[PBEsol] tetragonal titanium hydride: elastic stiffness c33 = 169.5 GPa, elastic stiffness c44 = 21.25 GPa, Poisson's ratio (Hill) = 0.419, longitudinal acoustic velocity (polycrystalline average) = 6.828 km s⁻¹, shear sound speed (polycrystalline) = 2.550 km s⁻¹, Debye temperature (elastic) = 451.4 K
[PBEsol] W3Nb2 (I4/mmm): elastic stiffness c33 = 425.3 GPa, elastic stiffness c44 = 94.03 GPa, Drude ħω_p (rms average over x, y and z) = 7.306 eV, free-carrier plasma energy in the ab plane = 7.561 eV, Drude ħω_p (c-axis component) = 6.768 eV, ρ0λ averaged over transport directions = 7.964 10⁻¹⁶ Ω m²